Calculated properties

With PBEsol ΔSCF on r2SCAN+rVV10 geometries, we obtain for a C atom (in CH3; bonded to 3 H, and to Si of the surface) of reacted Pt(MeCp)Me3 (split into C8H13Pt (on Si) and CH3 (on Si)) on p(2×2) asymmetric-dimer reconstruction of clean Si(100) (0.85 nm⁻² coverage) (remark: not checked against measurements; other products may be lower) a core-level C 1s binding-energy shift (relative to C bonded to 3 H and Pt in gaseous Pt(MeCp)Me3) of -0.36 eV.

Calculations on an O atom (bonded to 1 In, 1 Ga and 1 Zn; 2.63 Å from the defect) at interstitial H (charge -1; as H on metal; nearest metals Zn at 1.6 Å, Zn at 1.7 Å, Ga at 3.0 Å, In at 3.1 Å and Zn at 3.1 Å) in low-density amorphous structure of InGaZnO4 at 5.24 grams per cubic centimetre with r2SCAN (remark: not checked against measurements; a learned potential made the glass; usually not the lowest form at this charge; includes a lasting rearrangement of the glass; without the cell's charged background, about 0.2 eV higher per unit of positive charge; with the core hole its sign may differ) yield an initial-state O 1s core-level binding energy shift relative to the O average in the defect-free film of -0.36 eV and an initial-state O 1s core-level binding energy shift relative to the same atom in the defect-free structure of -0.27 eV.

With scalar-relativistic r2SCAN, we obtain for the isolated neutral Mn–Sr diatomic system (lowest electronic state found, unrestricted calculation) (remark: spin-contaminated, so the true ground state's may differ) a 2M_S at R = 1.8 Å of 3, a 2M_S at R = 2 Å of 3, a 2M_S at R = 2.2 Å of 3, a 2M_S at R = 2.4 Å of 3, a 2M_S at R = 2.6 Å of 5 and a 2M_S at R = 2.8 Å of 5.

Calculations on an O atom (bonded to 4 In; 3.04 Å from the defect) at an O vacancy (charge 0; the missing O was bonded to 3 In and 1 Zn; nearest metals Zn at 1.6 Å, In at 1.9 Å, In at 2.5 Å, In at 2.9 Å and In at 3.1 Å) in a-InGaZnO (In:Ga:Zn = 3:1:2) with r2SCAN (remark: not checked against measurements; a learned potential made the glass; it may ionize in a larger cell; with the core hole its sign may differ) yield an initial-state O 1s core-level binding energy shift relative to the O average in the defect-free film of -0.27 eV and an initial-state O 1s core-level binding energy shift relative to the same atom in the defect-free structure of 0.11 eV.

Calculations on Ru_Hf in monoclinic hafnium oxide (charge +2, spin 1, about C1 symmetry, nucleus: O with 1 Ru at 1.85 Å and 2 Hf at 2.25 to 2.26 Å, 1.85 Å from the atom with the most spin) with HSE06 yield a p-projected spin magnetization within the atom's PAW sphere of 0.151 electrons.

With HSE06, we obtain for C_Se in gamma-indium monoselenide (R3m, no. 160) (site 3a, first coordination shell 3 × In, average site–In distance 2.65 Å) (remark: a further charge may be stable) a maximum stable charge state, q_max of 0.00 e and a lowest stable charge state of -1 e.

With rev-vdW-DF2, we obtain for the reaction HF* → F* + H* on Si-terminated C54-TiSi2(111) a F-H bond length in the transition state (breaking bond) of 1.25 Å, a magnitude of the TS imaginary frequency with the slab atoms held fixed of 768 cm⁻¹, a net Bader charge of the adsorbate at the transition state of -0.59 e and a zero-point vibrational energy correction to the forward reaction barrier of -0.12 eV.

Calculations on As2Cu5 (Ibam, no. 72) (relaxed using the r2SCAN functional, c the shortest axis and b the longest) with LAK yield a vF (Fermi-surface average) of 6.45 ×10⁵ m/s.

With r2SCAN+rVV10, we obtain for H2S adsorbed on amorphous SiO2 with 4.1 Si-CH3 per nm² (coverage 0.69 per nm², intact) (remark: one small patch, and a learned potential made the glass) a nearest nonbonded approach of adsorbate H to surface O of 2.45 Å and a maximum change in S–H bond length upon adsorption of 0.004 Å.

With rev-vdW-DF2, we obtain for adsorbed Al(CH3)F on Al-terminated Al3Ti(110) a smallest bond length between Al of the adsorbate and Ti of the surface of 2.69 Å, a shortest bond from adsorbate Al to surface Al of 2.81 Å, a smallest bond length between F of the adsorbate and Al of the surface of 1.88 Å, an adsorbate Al–C bond length of 1.97 Å, an adsorbate C–H bond length of 1.10 Å and an adsorbate Al–F bond length of 1.89 Å.

Calculations on the reaction Al(N(CH3)2)Cl* → Al(N(CH3)2)* + Cl* on IrAl(110) with non-spin-polarized r2SCAN+rVV10//rev-vdW-DF2 in VASP (remark: the same calculation in rev-vdW-DF2 missed its lab check; these minima needn't be the lowest) yield an ETS − E_min, with min the local minimum just before the transition state of 0.225 eV and a reverse barrier from the local minimum just after the transition state of 0.176 eV.

With rev-vdW-DF2, we obtain for scission of SiFI* into SiF* and I* on Si-terminated MnP-type RhSi(011) (cell axes ordered b < a < c) (remark: not checked against measurements) an energy of reaction with all species adsorbed separately of 0.05 eV.

With PBEsol ΔSCF on r2SCAN+rVV10 geometries, we obtain for a C atom (in C2H5S; bonded to 2 H, C and S) of reacted EtSH (split into C2H5S (on Ta) and H (on Ta)) on bare Ta(110) (coverage 0.81 per nm²) (remark: its lab check passed, but had no case like this; other products may be lower) a C 1s BE (vs. EF, one-point calibration to experiment) of 285.05 eV.

Calculations on an isolated pair of neutral Rb and La atoms (lowest electronic state found, classical scattering by the repulsive part of the potential, La striking Rb at rest, by laboratory energy) with scalar-relativistic r2SCAN (remark: not checked against measurements) yield an elastic stopping cross section at 263 eV of 729 eV Å², an elastic stopping cross section at 788 eV of 1320 eV Å², an elastic stopping cross section at 2625 eV of 2330 eV Å² and an elastic stopping cross section at 7876 eV of 3700 eV Å².

Calculations on (Ca, Ti)-codoped w-AlN with Ca on 16.7% and Ti on 16.7% of cation sites (unstressed single-domain crystal, disorder represented by a single Al32Ca8Ti8N48 quasirandom cell) with PBEsol (remark: the same calculation in r2SCAN+rVV10 missed its lab check) yield a piezoelectric strain coefficient d33 of 12.3 pm/V, a piezoelectric strain coefficient d31 of -5.0 pm/V, a piezoelectric strain coefficient d15 of -3.9 pm/V and a piezoelectric strain coefficient d33,f of a laterally clamped film, along c of 7.28 pm/V.

Calculations on gaseous WS2 (name: tungsten disulfide) with binary-encounter-Bethe (BEB) theory on Hartree-Fock orbitals with an ωB97M-V threshold (remark: not checked against measurements; Hartree-Fock's electronic state may differ from DFT's; a ground state's spin is unsure) yield a total electron-impact ionization cross section Q_ion(10 eV) of 0.306 Å², a total electron-impact ionization cross section Q_ion(12 eV) of 1.09 Å², a total electron-impact ionization cross section Q_ion(15 eV) of 3.34 Å², a total electron-impact ionization cross section Q_ion(20 eV) of 6.48 Å², a total electron-impact ionization cross section Q_ion(30 eV) of 10.0 Å² and a total electron-impact ionization cross section Q_ion(50 eV) of 12.2 Å².